{"formula": "ordered Cd₀.₁₂₅Zn₀.₈₇₅O", "sg": "No. 25", "case": "N_{O} (site 1 of 5), 1 out of 16", "xc": "r²SCAN+D3(BJ)-ATM", "net spin moment of the cell [μB]": 1, "largest spin moment on one atom [μB]": 0.432}
{"formula": "B₆P₅As", "sg": "No. 8", "case": "neutral V_{P} (site 1 of 5), calculated in a cell of 24 atoms", "xc": "r2SCAN", "net spin moment of the cell [μB]": 0.999}
{"formula": "ScBiFe2O6", "sg": "Amm2", "case": "neutral O vacancy (next to 2 Fe and 1 Sc), 30-atom cell", "xc": "PBEsol", "remark": "not the ground state", "net spin moment of the cell [μB]": 28, "largest spin moment on one atom [μB]": 3.632}
{"formula": "AgCuHgSiSe₄", "sg": "No. 82", "case": "Bi_{Hg}, 1 out of 4", "xc": "LDA", "remark": "doubtful", "net spin moment of the cell [μB]": 0.364, "largest spin moment on one atom [μB]": 0.240}
{"formula": "SeS₂", "sg": "No. 1", "case": "Bi_{Se} (site 1 of 2), 1 out of 12", "xc": "r²SCAN+D3(BJ)", "net spin moment of the cell [μB]": 0.999, "largest spin moment on one atom [μB]": 0.345}
{"formula": "alpha-cristobalite GeO2", "sg": "P41212", "case": "Cd substituting for Ge, 12.5% Cd", "xc": "PBEsol+D3(BJ)", "net spin moment of the cell [μB]": 2, "largest spin moment on one atom [μB]": 0.260}
{"formula": "ordered Na₀.₈Li₀.₂I", "sg": "No. 166", "case": "neutral V_{I} (site 2 of 3), calculated in a cell of 30 atoms", "xc": "r2SCAN", "net spin moment of the cell [μB]": 1, "largest spin moment on one atom [μB]": 0.032}
{"formula": "TiVRhGa", "sg": "No. 216", "case": "Ru_{Rh}, 1 out of 8", "xc": "r²SCAN+rVV10", "net spin moment of the cell [μB]": 23, "largest spin moment on one atom [μB]": 2.394}
{"formula": "Mo₃S₃Se₂Te", "sg": "No. 156", "case": "neutral Teᵢ, calculated in a cell of 36 atoms", "xc": "r²SCAN+D3(BJ)", "remark": "doubtful", "net spin moment of the cell [μB]": 0.125, "largest spin moment on one atom [μB]": 0.040}
{"formula": "GaSF", "sg": "No. 58", "case": "As_{S}, 1 out of 8", "xc": "r²SCAN+D3(BJ)", "remark": "doubtful: the cell isn't fully relaxed", "net spin moment of the cell [μB]": 1, "largest spin moment on one atom [μB]": 0.436}
{"formula": "akimotoite (MgSiO3)", "sg": "R-3", "case": "Rh substituting for Mg, 1 in 14", "xc": "r2SCAN", "net spin moment of the cell [μB]": 1}
{"formula": "2H-YCuO2", "sg": "P63/mmc", "case": "Si substituting for Cu, 12.5% Si", "xc": "r2SCAN", "net spin moment of the cell [μB]": 1, "largest spin moment on one atom [μB]": 0.084}
{"formula": "CoO₈Cl₂", "case": "Se_{Cl} in a sheet, 1 out of 6", "xc": "PBEsol", "net spin moment of the cell [μB]": 10, "largest spin moment on one atom [μB]": 2.609}
{"formula": "IrIn₈O₈", "sg": "No. 139", "case": "neutral Cᵢ, calculated in a cell of 34 atoms", "xc": "HSE06", "net spin moment of the cell [μB]": 0.000, "largest spin moment on one atom [μB]": 0.000}
{"formula": "Ba₂La₂NiTe₂O₁₂", "sg": "No. 148", "case": "neutral V_{La}, calculated in a cell of 38 atoms", "xc": "r2SCAN", "net spin moment of the cell [μB]": 7, "largest spin moment on one atom [μB]": 1.899}
{"formula": "PbBrI", "sg": "R-3m", "case": "Te substituting for I, 1 in 8", "xc": "LAK", "net spin moment of the cell [μB]": 1, "largest spin moment on one atom [μB]": 0.292}